DFT results

Calculations on Ba2 Bi3 Mg1 (space group Pnma, #62) with r²SCAN+rVV10 yield a mean Bader basin volume (Ba) of 30.2 Å³, a mean Bader basin volume (Mg) of 9.3 Å³ and a mean Bader basin volume (Bi) of 50.0 Å³.

With r²SCAN+U, we obtain for CaNiSi4O10 (space group P2) an electrons per atom (filled shells, Ni 3d) of 8.1, a band centre from the valence band top (filled shells, Ni 3d) of -2.89 eV, an electrons per atom (filled shells, Si 3p) of 0.9, a band centre from the valence band top (filled shells, Si 3p) of -5.66 eV, an electrons per atom (filled shells, O 2p) of 5.2 and a band centre from the valence band top (filled shells, O 2p) of -3.66 eV.

Calculations on HfFePt2 (space group I4/mmm) with r²SCAN yield a magnetisation of 0.53 T and a spin polarisation at Fermi level of -26 %.

Calculations on ZrTa5C5 (space group C2/m) with r²SCAN yield a computed band gap of 0.0 eV.

With r²SCAN, we obtain for Cu1 F6 Pt1 (space group P-1, #2) an effective density of valence states at 300 K of 1.2e+21 per cm³, a distance to the next valence band of its spin of 0.00 eV and a distance to the valence top of the other spin of 0.47 eV.

Calculations on In8 La1 (space group I4/mmm, #139) with r²SCAN yield a nearest neighbours (In–In) of 3.14 Å and a nearest neighbours (La–In) of 3.43 Å.

With r²SCAN, we obtain for La6CoPd2 (space group P21/c) a shear modulus of 11.4 GPa, a Young's modulus of 30.8 GPa, a Poisson ratio of 0.35, a density of 6.69 g/cm³, a hydrostatic bulk modulus of 33.3 GPa and a universal anisotropy index of 0.32.

With r²SCAN, we obtain for tantalum oxynitride (space group I4_1md, #109) a hole mass (in the ab plane) of 0.49 m_e and a hole mass (along c) of 1.2 m_e.

With r²SCAN shifted to the HSE06 gap, we obtain for Ag1 Ba1 S1 Sc1 Se2 (space group Cmcm, #63) a refractive index at 589 nm (along a) of 3.02, a refractive index at 589 nm (along b) of 2.79 and a refractive index at 589 nm (along c) of 2.89.

Calculations on Ba7 Cl2 H12 (space group P-6, #174) with r²SCAN yield an elastic constant (C11) of 57.5 GPa, an elastic constant (C12) of 19.1 GPa, an elastic constant (C13) of 19.6 GPa, an elastic constant (C33) of 64.9 GPa and an elastic constant (C44) of 21.1 GPa.

With r²SCAN, we obtain for Li2MgTl (space group Fm-3m) a reflectance (450 nm) of 77 %, a reflectance (550 nm) of 74 %, a reflectance (633 nm) of 55 % and a reflectance (650 nm) of 53 %.

With r²SCAN+rVV10, we obtain for Ba2 Mg1 Pt1 (space group R3m, #160) an elastic constant (C11) of 37.3 GPa, an elastic constant (C12) of 28.2 GPa, an elastic constant (C13) of 7.9 GPa, an elastic constant (C33) of 21.6 GPa, an elastic constant (C44) of 4.1 GPa and an elastic constant (C14) of 1.7 GPa.

With r²SCAN, we obtain for Ge1 Ni1 Sn1 (space group Pnma, #62) a states at the Fermi level per eV per atom of its element (Ni 3d) of 0.42, a states at the Fermi level per eV per atom of its element (Sn 5s) of 0.080, a states at the Fermi level per eV per atom of its element (Sn 5p) of 0.22, a states at the Fermi level per eV per atom of its element (Ge 4s) of 0.11 and a states at the Fermi level per eV per atom of its element (Ge 4p) of 0.23.

Calculations on Mg3 Rh1 Sc4 (space group P4/mmm, #123) with r²SCAN yield a states at the Fermi level per eV per atom of its element (Sc 3d) of 1.05 and a states at the Fermi level per eV per atom of its element (Rh 4d) of 0.58.

Calculations on Mo1 Sb1 Ta1 (space group P4/nmm, #129) with r²SCAN+rVV10 yield an electrons per atom (filled shells, Ta 5d) of 3.9, a band centre from the Fermi level (filled shells, Ta 5d) of -2.31 eV, an electrons per atom (filled shells, Mo 4d) of 5.4, a band centre from the Fermi level (filled shells, Mo 4d) of -2.37 eV, an electrons per atom (filled shells, Sb 5s) of 1.7 and a band centre from the Fermi level (filled shells, Sb 5s) of -9.27 eV.

Calculations on MgIr4Ga3 (space group P4/mmm) with r²SCAN yield an interband ε2 (0.5 eV) of 21, an interband ε2 (0.75 eV) of 18, an interband ε2 (1 eV) of 15, an interband ε2 (1.25 eV) of 17, an interband ε2 (1.5 eV) of 17 and an interband ε2 (2 eV) of 15.